1. FeI3O9 in P63: r2SCAN formation energy from the elements -0.54 eV atom⁻¹
2. NpAgCsCl6 in Imma: r²SCAN+U formation energy from the elements -1.79 eV atom⁻¹